Calculated properties

Within r²SCAN molecular dynamics, the recoil ejection of Ti from the surface of TiN(100) after 2.8 per nm² N-to-3 Cl replacements on the bare surface (kick along the outward normal to the Ti atom, which has 1 Ti-N and 4 Ti-Cl bonds to the surface and lies 0.48 Å below the highest atom, 0.71 nm² cell at 0 K, one trajectory after a recoil of 9.7 eV) is found to have a strongest attractive force pulling the titanium atom back towards the surface of 3.91 eV/Å, an outward z-displacement of Ti at max. force of 2.05 Å, an emission angle with respect to the normal at the moment the titanium escapes the surface of 4 degrees, a lateral kinetic energy of the Ti atom as it clears the surface of 0.00 eV, a kinetic energy E_k of the slab as the titanium atom comes free of the surface of 0.81 eV and a greatest atomic displacement in the substrate at the instant the recoiling Ti escapes of 0.32 Å. Within PBEsol ΔSCF on r²SCAN+rVV10 geometries, a surface Cu atom (bonded to H and 9 Cu, and to Al of the adsorbate; 0.1 Å above the adsorbate-free surface's top heavy atom; one of 2 alike) beside intact adsorbed AlH3(NMe3) on clean (111) surface of copper (coverage 1.14 per nm²) (remark: its lab check passed, but had no case like this; at best metastable, as a reacted form is lower) is found to have a Cu 2p3/2 binding energy (referenced to the Fermi level, calibrated to one measured line) of 933.26 eV and a ΔBE(Cu 2p3/2) vs. the substrate peak of 0.45 eV. Mg and Zr co-doped wurtzite AlN (8.33% and 8.33% of cation sites, respectively) ((0001) film at -3% biaxial strain, one quasi-random Al40Mg4Zr4N48 cell, lowest unconstrained path found for polarization reversal in 48 formula units) was studied in DFT (LDA) (remark: not checked against measurements), where its barrier height for polarization switching equals 92.1 meV per formula unit. Within PBEsol ΔSCF on HSE06 geometries, an O atom (bonded to 3 Al at 1.73 to 1.87 Å; 4.8 Å from the defect's centre; 4.2 Å into the amorphous Al2O3 from the interface) at an O vacancy (charge 0; 3.1 Å into the amorphous Al2O3 from the interface) in a stack of a-HfO2/a-Al2O3 stack (remark: atoms' shifts narrowly missed their lab check; one small model of the interface) is found to have an O 1s chemical shift relative to the same atom in the absence of the defect of -0.07 eV, an initial-state part of the defect-induced O 1s BE shift (same atom, with vs. without the defect) of -0.11 eV and an O 1s chemical shift due to final-state effects, relative to the same atom in the defect-free system of 0.04 eV. Within PBEsol on HSE06 geometries, Sn on La's site in hexagonal La2O3 (P-3m1) (charge 0, spin 1/2, about C3v symmetry, nucleus: Sn with 4 O at 2.09 to 2.10 Å, part of the defect and with the most spin) (remark: this charge is never the stable one; the isotropic part lacks core polarization) is found to have an isotropic ¹¹⁹Sn hyperfine coupling constant A_iso of -12709 MHz and an axial component b of the tin-119 hyperfine tensor (A∥ = A_iso + 2b) of -167 MHz. a tetragonal P4mm PbTiO3(001) ferroelectric capacitor with Ir(001) electrodes under short-circuit boundary conditions (16 cation planes thick, ending in TiO2 below and PbO above, fcc Ir strained to fit the film, abrupt single-domain model) was studied in PBEsol with a finer k-mesh on r²SCAN+rVV10 geometries (remark: not checked against measurements), where its energy difference between polarization states (up minus down) equals -0.91 J m-2. Al_{Sc} in cubic scandium oxide (Ia-3) (on the Sc site with 6 O neighbours at a mean 2.12 Å, net spin 1 μB at charge +1 and 0 μB at charge 0, in a metastable form at charge +1) was studied in DFT-HSE06, where its mass-weighted atomic displacement between the relaxed +1 and 0 charge states equals 2.09 amu^½ Å and its largest atom displacement on changing charge state, +1/0 equals 0.19 Å. Within r²SCAN on HSE06 geometries, a complex of the C self-interstitial and substitutional vanadium on the Si site in 4H-silicon carbide (4H polytype, charge 0, spin 1/2, on the quasi-cubic site of Si, about Cs symmetry, nucleus: Si with 4 C at 1.86 to 1.90 Å, 2.96 Å from the atom with the most spin, mean of 2 alike) (remark: the isotropic part lacks core polarization) is found to have an isotropic ²⁹Si hyperfine parameter A_iso of -31.4 MHz and an A_dip(²⁹Si) (A∥ = A_iso + 2A_dip) of -2.15 MHz. Within r²SCAN+rVV10, one Cr atom on free-standing single-layer 1H-MoS2 with 2 S vacancies at nearest separation across the two faces, at +2% (tensile) biaxial strain (where it lands) (remark: this method missed its lab check) is found to have a perpendicular distance from the mid-plane of the sheet of 2.11 Å. An O atom (bonded to 3 In; 3.45 Å from the defect) at interstitial H (charge -1; as a hydroxyl; nearest metals Ga at 2.3 Å, Ga at 2.4 Å, In at 2.8 Å, In at 3.0 Å and In at 3.1 Å) in amorphous In-Ga-O with In:Ga = 3:1 was studied in DFT-r2SCAN (remark: not checked against measurements; a learned potential made the glass; it may ionize in a larger cell; metals trap two of the electrons, and in HSE06 such forms are almost never as stable as charge +1; without the cell's charged background, about 0.2 eV higher per unit of positive charge; with the core hole its sign may differ), where its initial-state O 1s core-level binding energy shift relative to the O average in the defect-free film equals -0.51 eV and its ΔE_B(O 1s, initial state) with respect to the same site in the defect-free cell equals -0.02 eV. Within r²SCAN-D4/SMD//B3LYP-D4, Si–Si bond rupture in aqueous medium with HF2⁻ as the etching species (silicon represented by the cluster Si(SiH3)F2–SiH3) (6 further explicit waters, etchant at 1 mol/L, associative path) (remark: this method missed its lab check) is found to have a relative Gibbs energy of the post-reaction complex (25 °C, separated reactants as zero) of -118.7 kJ mol⁻¹. The v_{N}-Sc_{Al} associate in 2H-aluminum nitride (charge -2, spin 1/2, about C1 symmetry, nucleus: Al with 3 N at 1.95 to 1.98 Å, 2.77 Å from the atom with the most spin) was studied in r²SCAN on HSE06 geometries (remark: the isotropic part lacks core polarization), where its ²⁷Al Fermi contact coupling A_iso equals 335 MHz and its ²⁷Al anisotropic hyperfine constant b (A∥ = a + 2b) equals 19.0 MHz. A surface Ta atom (bonded to 10 Ta, and to Cl of the adsorbate; 0.1 Å above the adsorbate-free surface's top heavy atom; one of 6 alike) beside the adsorbed product of the step TiCl3* → TiCl2* + Cl* (earlier: TiCl4 dissociates at its bond to Cl) on bare Ta(110) (coverage 0.81 per nm²) was studied in r²SCAN+rVV10 (remark: may be in another magnetic state; the product may have lower forms), where its smallest bond length d(Ta–Ta) equals 2.79 Å, its Ta-Ta bond length (max) equals 3.51 Å and its d(Ta–Cl_ads) equals 2.53 Å. An O atom (neighbours In at 2.10 Å (which has 6 O), In at 2.13 Å (6 O), In at 2.18 Å (5 O), In at 2.39 Å (4 O); 3.07 Å from the defect) at an O vacancy (charge 0; the missing O was bonded to 4 In; nearest metals In at 1.9 Å, In at 2.2 Å, In at 2.3 Å, In at 2.7 Å and In at 3.9 Å) in amorphous multicomponent oxide with In, Ga and Zn cations in a mole ratio of 4:1:1 (1 eV broadening, energy scale calibrated to ZnO's measured peak) was studied in r²SCAN with half a core hole (remark: such values missed their lab check; a learned potential made the glass), where its photon energy at which the O K-edge absorption cross section first reaches 0.25 Mb equals 530.31 eV, its O K-edge absorption centroid position in the 528–548 eV window equals 538.11 eV and its E_peak of the O K-edge absorption (single peak) equals 538.7 eV. Within LDA on PBEsol geometries, chemical (antisite) disorder in AlOs (Pm-3m) (long-range order parameter 0.75, where 1 is ordered and 0 random, begun with parallel moments) (remark: relaxed without spin) is found to have a g(E_F), electronic density of states per atom at the Fermi level of 0.56 states/(eV atom) and a ΔE per atom with respect to the ideal crystal of 0.114 eV per atom. The reaction O-H* + Mn(iPr-amd)2 → O-Mn(iPr-amd)* + HiPr-amd (first ligand exchange; iPr-amd = N,N'-diisopropylacetamidinato) on hydroxylated monoclinic HfO2(-111), with 2.3 terminal OH and 2.3 bridging OH per nm² (1.31 nm² cell) was studied in r²SCAN+rVV10 (remark: crowded by its periodic images), where its zero-point energy correction to the activation energy from the adsorbed state equals -0.11 eV and its zero-point energy correction to the transition-state energy relative to the separated reactants equals -0.11 eV. Within DFT-r2SCAN, a Ga atom (neighbours O at 1.83, 1.84 and 1.88 Å; H at 1.62 Å; nearest metal Ga at 3.02 Å; 1.62 Å from the defect) at an O vacancy holding one H (charge +1; as H on metal; the missing O was bonded to 1 In and 2 Ga; nearest metals Ga at 1.8 Å, In at 1.9 Å, Ga at 2.8 Å, Ga at 3.3 Å and Ga at 3.4 Å) in amorphous multicomponent oxide with In, Ga and Zn cations in a mole ratio of 2:3:1 (remark: not checked against measurements; a learned potential made the glass; without the cell's charged background, about 0.2 eV higher per unit of positive charge; with the core hole its sign may differ) is found to have an initial-state Ga 1s core-level binding energy shift relative to the Ga average in the defect-free film of 0.57 eV and a ΔE_B(Ga 1s, initial state) with respect to the same site in the defect-free cell of 0.48 eV. Within TASK on r²SCAN geometries, ZnSe (F-43m) with Cl on 6.25% of the Se sites (1.4×10²¹ cm⁻³) (periodic array of neutral dopants, at the undoped r2SCAN lattice, no spin-orbit coupling) (remark: not checked against measurements) is found to have a dopant-induced VB edge shift (host-core reference) of -0.131 eV, a VBM spectral weight of 93 %, a percentage contribution of chlorine to the valence band maximum (VBM) of 1.0 %, a CBM shift upon doping, with host-core alignment of -0.198 eV, a spectral weight retained by the conduction band edge of 98 % and a fraction of the conduction band edge state on chlorine of 2.6 %. Within DFT-PBEsol, diffusion of the interstitial O in bulk IrAl (remark: the same calculation in r2SCAN missed its lab check) is found to have a migration barrier E_m of 0.29 eV. A top La atom (originally bonded to 8 Cl) carrying 1 dmae (the surface has 1 Cl fewer; dmae = 2-dimethylaminoethoxide) on LaCl3(10-10) (1.96 nm² cell) was studied in r²SCAN+rVV10, where its net Bader charge on the La atom equals 2.17 e, its total Bader charge on the ligands equals -0.61 e, its outward movement of the La atom equals 0.22 Å, its d_min(La–surface) equals 2.91 Å and its remaining back-bond count of the La atom to the surface equals 7. Pb_{Al} in Al3InAs4 (P-43m) (an ordered alloy) was studied in DD-RSH-CAM (remark: this method missed its lab check), where its highest stable charge state equals 1 e and its lowest charge state that is stable equals -1 e. A Ga atom (bonded to 4 O; 3.97 Å from the defect) at an O vacancy with one H 3.1 Å away (charge -1; as H on metal; the missing O was bonded to 3 Ga; the metals nearest to the vacant site are Ga at 1.6 Å, Ga at 2.3 Å, Ga at 2.6 Å, Ga at 3.0 Å and Zn at 3.2 Å) in amorphous multicomponent oxide with In, Ga and Zn cations in a mole ratio of 1:4:1 was studied in HSE06 on r²SCAN geometries (remark: such values missed their lab check; a learned potential made the glass; it may ionize in a larger cell; metals trap two of the electrons, and in HSE06 such forms are almost never as stable as charge +1; includes a lasting rearrangement of the glass), where its ⁷¹Ga QCC (C_Q) equals -15.1 MHz. Within harmonic transition-state theory on optB88-vdW//rev-vdW-DF2, the reaction SiCl4* → SiCl3* + Cl* on Ni-terminated δ-Ni2Si(100) (axes b < a < c) precovered with 5.7 Cl per nm² (1.05 nm² cell) (remark: the same calculation in rev-vdW-DF2 missed its lab check on clean surfaces' barriers; DFT didn't follow the whole path; may be too fast, as any rise to the separated fragments isn't counted) is found to have a decadic logarithm of the forward rate coefficient in s⁻¹ at 200 °C of 3.7, a decadic logarithm of the forward rate coefficient in s⁻¹ at 300 °C of 5.2 and a decadic logarithm of the forward rate coefficient in s⁻¹ at 400 °C of 6.2. The reaction Si-O + NH3 → Si-NH2 + H-O of one molecule with one Si-O bond in amorphous SiO2 of low density (at one 1.63 Å bond picked for a low transition state, with the attacked Si bonded to 4 O, and the leaving O to 2 Si at an angle of 125° to the bond) was studied in r²SCAN+rVV10 (remark: not checked against measurements; the glass is a bond-switching model), where its ΔE(free molecule + empty glass → pre-reaction complex) equals -0.86 eV. Within r²SCAN+rVV10, the reaction Si-O + H2 → Si-H + H-O of one molecule with one Si-O bond in a-Zn2SiO4 (at one 1.61 Å bond picked as typical, with the attacked Si bonded to 4 O, and the leaving O to 1 Si and 2 Zn at angles of 118° and 148° to the bond, before the molecule comes) (remark: a learned potential made the glass) is found to have a partial charge of the attacked silicon from Bader analysis of 3.22 e and a net Bader charge on the departing O of -1.50 e. S diffusion in bulk hcp Ru was studied in DFT-r2SCAN (remark: this method missed its lab check), where its energy of substitutional S above the most favourable S configuration there equals 0.00 eV, its energy of the S_Ru–v_Ru pair above the most favourable S configuration there equals 1.75 eV and its excess energy of interstitial or interstitialcy S over the most favorable S state there equals 2.09 eV. An In atom (bonded to 6 O; to 5 O without the defect; 3.40 Å from the defect) at an O vacancy holding one H (charge +1; as H on metal; the missing O was bonded to 1 In and 2 Zn; nearest metals Zn at 1.9 Å, In at 1.9 Å, Zn at 2.4 Å, In at 3.4 Å and In at 3.5 Å) in amorphous In-Zn-O with In:Zn = 2:1 was studied in DFT-r2SCAN (remark: not checked against measurements; a learned potential made the glass; without the cell's charged background, about 0.2 eV higher per unit of positive charge; with the core hole its sign may differ), where its initial-state In 1s core-level binding energy shift relative to the In average in the defect-free film equals 0.43 eV and its ΔE_B(In 1s, initial state) with respect to the same site in the defect-free cell equals 0.01 eV. an In vacancy near the interface of HfO2 on In-terminated InAs(001) (1.0 Å into the InAs from interface 2, the lower cation-terminated (001) face of InAs against HfO2, at a site bonded to 2 As + 2 O) was studied in TASK (remark: one site in one model; a metastable level in HSE06; includes a wider rearrangement of the stack; the same calculation in HSE06 missed its lab check), where its thermodynamic charge transition level ε(-2/-3) referenced to the InAs valence band maximum equals 0.55 eV. An O atom (in O3Ru; bonded to Ru, and to P of the surface) of reacted RuO4 (split into O3Ru (on In and P) and O (on In and P)) on bare InP (110) substrate (coverage 0.68 per nm²) was studied in PBEsol ΔSCF on r²SCAN+rVV10 geometries (remark: its lab check passed, but had no case like this; other products may be lower), where its O 1s core ionization energy (relative to the vacuum level of the surface with no adsorbate, calibrated using one experimental peak) equals 536.22 eV. V on Al's site in α-Al2O3 (R-3c) (neutral, 2 unpaired electrons, 1e20 defects/cm³) was studied in r²SCAN + T-matrix and Boltzmann transport (remark: this method missed its lab check; leaves out scattering by the defect's spin or reorientation), where its mode-averaged phonon-defect scattering rate at ν = 2 THz equals 0.15 ns⁻¹, its mode-averaged phonon-defect scattering rate at ν = 3 THz equals 0.84 ns⁻¹, its mode-averaged phonon-defect scattering rate at ν = 4 THz equals 3.2 ns⁻¹, its mode-averaged phonon-defect scattering rate at ν = 6 THz equals 39 ns⁻¹, its mode-averaged phonon-defect scattering rate at ν = 8 THz equals 77 ns⁻¹ and its mode-averaged phonon-defect scattering rate at ν = 12 THz equals 67 ns⁻¹. Within DFT-r2SCAN, Cr_{i} in trimolybdenum silicide (Pm-3n) (remark: not checked against measurements) is found to have a Cr defect formation energy (reference: elemental bulk Cr) of 6.21 eV. Within PW6B95-D3(BJ)//ωB97X-D3(BJ), the reactant complex of the gas-phase ligand exchange ReCl5 + Al(CH3)3 → Re(CH3)Cl4 + Al(CH3)2Cl (triplet) (remark: not checked against measurements; strong spin-orbit coupling is left out) is found to have a ΔH_298 with respect to the isolated reactants of -37.9 kJ mol⁻¹.